With rev-vdW-DF2, we obtain for the reaction Ni(CH2CHCH2)(Cp)* → Ni(CH2CHCH2)* + (Cp)* on Ni/Si-terminated NiSi(111) precovered with 2.6 Si per nm² (in-plane cell area 1.16 nm²) (remark: this method missed its lab check on clean surfaces' barriers; the clean surface was searched harder than the layer; DFT didn't follow the whole path; the clean surface's value is doubtful; it binds differently on the clean surface) a transition-state energy relative to that on the clean surface, both referenced to the gas phase of 0.59 eV. Calculations on the second transition state in the aqueous cleavage of the Si-O bond of Si(CH3)(OH)2-OSiH3 (a cluster model of a low-k organosilicate) by NH3 (3 further explicit waters, etchant at 1 mol/L, associative path; at this point: Si-O breaks) with ωB97M-V/SMD//B3LYP-D4 yield a Wiberg bond index of the Si–O bond to the leaving group of 0.12, a partial charge on the central Si from IAO population analysis of 1.80 e and an IAO partial charge of the leaving oxygen atom of -1.04 e.